Computed values

Task: estimate the r2SCAN+rVV10 result for hexagonal Zr5Ga4 (P63/mcm) (remark: the magnetic order is undecided).
Answer: maximum atomic magnetic moment μ_max 0.08 Bohr magnetons, net magnetization 0.03 T, magnitude of the spin polarisation P at the Fermi energy 6 % and E(lowest non-FM order) − E(FM) 1 meV per magnetic atom

Task: estimate the r2SCAN meta-GGA result for monoclinic Zr3CoSi3 (C2/m).
Answer: photon-energy span of the hyperbolic band 0.00 eV, CIE 1976 a,b chroma 4, CIELAB L* 75, a* (+ red, − green) 2, b* (yellowness/blueness) 4 and plasma energy (minimum over polarisation directions) 1.56 eV

Task: estimate the r2SCAN meta-GGA result for the (311) surface of TiFeCoAl (F-43m) (no spin) (remark: may be polar).
Answer: γ_surf 3.39 J m-2

Task: estimate the HSE06 hybrid DFT result for triclinic SrLaEuNbO6 (P-1).
Answer: HSE06 maximum zone-center phonon frequency without the non-analytical term correction 755 cm-1, HSE06 integrated intensity of the strongest infrared band 1401 km/mol per formula unit, ΣI_IR/V (all modes, HSE06) 84.62 km/mol per Å³ and HSE06-calculated ratio of the strongest infrared line's strength to the summed strength of all lines 11 %

Task: estimate the r2SCAN meta-GGA result for monoclinic ZnInGeAs3 (Cm).
Answer: formation energy from the elements -0.26 eV/atom

Task: estimate the harmonic phonons in HSE06 (with PBEsol+U's Born charges) result for trigonal K3V3O8 (P-3m1).
Answer: highest Γ-point phonon frequency without LO-TO splitting (HSE06) 996 cm-1, HSE06 most negative phonon frequency (0 if no imaginary modes) -28 cm-1, lowest ω_opt(Γ) from HSE06 (< 0 if imaginary) 47 cm-1, HSE06 frequency of the lowest cell-doubling zone-boundary mode (imaginary modes shown as negative) -28 cm-1 and highest phonon wavenumber from the HSE06 hybrid functional 1033 cm-1

Task: estimate the r2SCAN+D4 result for orthorhombic silicon monotelluride (SiTe) (Cmc21).
Answer: modulus of rigidity 17 GPa and tensile modulus 43 GPa

Task: estimate the r2SCAN+U result for the hexagonal Mg2Sn3O8 (10-10) surface (P63mc).
Answer: γ_surf 1.46 J m-2

Task: estimate the r2SCAN+rVV10 result for orthorhombic Sr2ScGaO5 (Ima2).
Answer: formation energy from the elements -3.13 eV/atom

Task: estimate the time-dependent r2SCAN result for Mo3Zn2N (P4132).
Answer: main EELS peak energy (TDDFT) 23.9 eV

Q: What does r2SCAN meta-GGA give for tetragonal FeCo5Ga2 (I4/mmm)?
A: The ρ is 8.78 g cm⁻³, the formation energy ΔEcp relative to the most competing phases is 40 meV atom⁻¹, the cohesive energy per atom is 4.38 eV/atom and the DOS(EF) is 0.37 per eV per atom.

Task: estimate the DFT (PBEsol) result for Zr9TiIn2 (Pmmm).
Answer: volume per atom 21.4 Å³ per atom